DFT results

La12Cu6O25 [C2] | r2SCAN+U | largest atomic moment 0.83 μB | magnetisation 0.00 T | lead of parallel spins over the best other order -104 meV per magnetic atom
MoF3 [C2/m, No. 12] | r2SCAN+rVV10 | largest atomic moment 1.13 μB | magnetisation 0.00 T | lead of parallel spins over the best other order -129.5 meV per magnetic atom; vs measured: MoF3 (rhombohedral VF3 type, R-3c): ordered moment 3 μB (for Mo, approximate, neutron diffraction)
CrTeSe [P3m1, No. 156] | r2SCAN+rVV10 | largest atomic moment 2.75 μB | magnetisation 0.41 T | size of the spin polarisation at Fermi level 37 % | lead of parallel spins over the best other order 11 meV per magnetic atom
Ba2ZnTaO6 [Fm-3m] | r2SCAN+rVV10 | largest atomic moment 0.15 μB | magnetisation 0.09 T | size of the spin polarisation at Fermi level 82 %